Calculated properties

Formula & Space group & Method & Result \\
\hline
Ta4WN5 & P-6m2 & rSCAN & density of states within about 0.2 eV of the Fermi energy 0.217 states/eV per atom \\
Li5Sn2Ni5O12 & C2 & DFT (r2SCAN) & largest atomic spin magnetic moment 1.640 μ_B \\